* Hg2Zn3SeTe4 in R3m, on the lattice of Cd2Zn3SeTe4: r²SCAN mean NN distance 2.648 Å, average nearest-neighbor distance at the 4-coordinate Hg site 2.734 Å
* TaRhPt in P6₃/mmc, No. 194, in the unit cell of TaRhCo: r²SCAN mean NN distance 2.509 Å, average nearest-neighbor distance at the 11-coordinate Pt site 2.661 Å
* RbLiMgS₂ in I-4m2, No. 119, in the unit cell of CsLiMgS₂: r²SCAN mean NN distance 2.719 Å, average nearest-neighbor distance at the 20-coordinate Rb site 3.965 Å
* CdZnSSe in P3m1, -2.4% biaxial strain in the (0001) plane, other dimensions held: HSE06 mean NN distance 2.419 Å, shortest bond length from Cd to its first coordination sphere 2.491 Å, d_max from Cd to its first coordination shell 2.616 Å
* CsIn₄Br₅ in I4/m, No. 87, in the unit cell of CsIn₄I₅: r²SCAN mean NN distance 3.133 Å, average nearest-neighbor distance at the 6-coordinate Br site 3.576 Å
* FrCs₃Br₄ in Cmmm, No. 65, -2.25% biaxial strain in (010), no Poisson relaxation: r²SCAN mean NN distance 3.587 Å, shortest bond length from Fr to its first coordination sphere 3.628 Å, d_max from Fr to its first coordination shell 3.709 Å
* Al2GeSe in I-42d, +3% biaxial strain in the (001) plane, other dimensions held: r²SCAN mean NN distance 2.505 Å, shortest bond length from Se to its first coordination sphere 2.608 Å, d_max from Se to its first coordination shell 2.608 Å
* HfZrPb in P4/nmm, No. 129, in the unit cell of HfZrSn: r²SCAN mean NN distance 2.946 Å, average nearest-neighbor distance at the 9-coordinate Pb site 3.002 Å
* LuHfN in P-6m2, No. 187, in the unit cell of ScHfN: r²SCAN mean NN distance 2.407 Å, average nearest-neighbor distance at the 3-coordinate Lu site 2.254 Å
* YInS₂ in R-3m, No. 166, in the unit cell of ScInS₂: r²SCAN mean NN distance 2.772 Å, average nearest-neighbor distance at the 6-coordinate Y site 2.681 Å
* In₂Te₅ in C2/m, No. 12, uniaxial strain ∥ [010]: +2.25%, transverse dimensions constant: r2SCAN+D3(BJ) mean NN distance 2.823 Å, shortest bond length from Te to its first coordination sphere 2.745 Å, d_max from Te to its first coordination shell 3.059 Å
* LiZrRuAs in F-43m, on the lattice of LiZrRuSb: r²SCAN mean NN distance 2.780 Å, average nearest-neighbor distance at the 8-coordinate As site 2.780 Å
* IrGe₂ in Fm-3m, No. 225, in the unit cell of IrSn₂: r²SCAN mean NN distance 2.758 Å, average nearest-neighbor distance at the 4-coordinate Ge site 2.758 Å
* Al₅N₃As₂ in R3m, No. 160, in the unit cell of Ga₅N₃As₂: PBEsol mean NN distance 2.054 Å, average first-shell bond length around the Al site 2.119 Å
* NaLuRuH₆ in F-43m, No. 216, +2.25% shear deformation between [110] and [001]: r²SCAN mean NN distance 1.853 Å, shortest bond length from Ru to its first coordination sphere 1.691 Å, d_max from Ru to its first coordination shell 1.693 Å
* RhCuGa₂ in I-4m2, No. 119, in the unit cell of CoCuGa₂: r²SCAN mean NN distance 2.495 Å, average nearest-neighbor distance at the 12-coordinate Rh site 2.601 Å